Mo<sub>2</sub>O<sub>11</sub>P<sub>2</sub> in P2<sub>1</sub>/m was studied in r²SCAN, where its first-neighbor distance r(P–O) equals 1.49 Å and its first-neighbor distance r(Mo–O) equals 1.65 Å.